Computed values

amorphous Ho2O3/single-layer WSe2 interface by r2SCAN with hybrid band edges (remark: a learned potential made the glass; this method failed its lab check; 4f levels left out) → conduction band offset (barrier for electrons) 2.471 eV, valence band offset (barrier for holes) 1.01 eV